Calculated properties

- ordered Mg0.2Zn0.8Te (P3m1): r2SCAN+rVV10 formation enthalpy -0.62 eV atom⁻¹
- CaFeVP4O14 (P1): r2SCAN+U formation enthalpy -2.56 eV atom⁻¹
- Ce(H2PO2)3·H2O (P-1): r2SCAN+rVV10 formation enthalpy -1.51 eV atom⁻¹
- UFeBa2O6 (Fm-3m): r2SCAN+U formation enthalpy -3.05 eV atom⁻¹
- Mo2WS6 (P-6m2): r2SCAN+rVV10 formation enthalpy -0.96 eV atom⁻¹
- Ba4P2O (Cmce): r2SCAN+rVV10 formation enthalpy -1.72 eV atom⁻¹
- CuLa3GeS7 (P63): r²SCAN formation enthalpy -1.80 eV atom⁻¹
- V6SrO11 (Cc): r2SCAN+U formation enthalpy -2.64 eV atom⁻¹
- thorium monoselenide (Fm-3m): r2SCAN+rVV10 formation enthalpy -1.74 eV atom⁻¹
- OsSmBa2O6 (Fm-3m): r²SCAN formation enthalpy -2.72 eV atom⁻¹
- Ca4Mg4Fe3H22 (P-43m): r²SCAN formation enthalpy -0.47 eV atom⁻¹
- Ba7Cl2F12 (P-6): r²SCAN formation enthalpy -4.03 eV atom⁻¹
- TiS2 (P63mc): r2SCAN+rVV10 formation enthalpy -1.51 eV atom⁻¹; vs observed: TiS2 (A (low-temperature solid), P-3m1): formation enthalpy = -407.1 kJ/mol (298 K)
- SrFe3P4O14 (P21/c): r2SCAN+U formation enthalpy -2.47 eV atom⁻¹
- lanthanum diselenide (P21/c): r2SCAN+rVV10 formation enthalpy -2.04 eV atom⁻¹
- α-silver(II) sulfate (C2/c): r²SCAN formation enthalpy -1.01 eV atom⁻¹
- Ba2IrNbO6 (Fm-3m): r²SCAN formation enthalpy -2.62 eV atom⁻¹
- CoUO4 (Imma): r2SCAN+U formation enthalpy -2.56 eV atom⁻¹
- W2CuNdO8 (P-1): r²SCAN formation enthalpy -2.43 eV atom⁻¹
- ZrCu3Cs2F12 (R-3m): r²SCAN formation enthalpy -2.76 eV atom⁻¹
- Mo6BaSe6 (P-6): r²SCAN formation enthalpy -0.85 eV atom⁻¹
- ordered W0.25Mo0.75 (Fm-3m): r²SCAN formation enthalpy 0.00 eV atom⁻¹
- ReNd3O7 (Cmcm): r²SCAN formation enthalpy -3.08 eV atom⁻¹
- Ba3CaRuO6 (R-3c): r²SCAN formation enthalpy -2.59 eV atom⁻¹
- spinel FeLu2S4: r²SCAN formation enthalpy -1.77 eV atom⁻¹
- PtLaSbO6 (P312): r²SCAN formation enthalpy -1.96 eV atom⁻¹
- V3GaO9 (C2/c): r²SCAN formation enthalpy -2.40 eV atom⁻¹
- layered lithium chromium oxide: r2SCAN+U formation enthalpy -2.41 eV atom⁻¹
- C15 CaIr2 (Fd-3m): r²SCAN formation enthalpy -0.52 eV atom⁻¹
- ordered Bi2Te0.5S2.5 (C2/m): r2SCAN+rVV10 formation enthalpy -0.29 eV atom⁻¹
- Co10Ge3O16 (R-3m): r2SCAN+U formation enthalpy -1.50 eV atom⁻¹
- TaClF8 (Pcca): r2SCAN+rVV10 formation enthalpy -2.40 eV atom⁻¹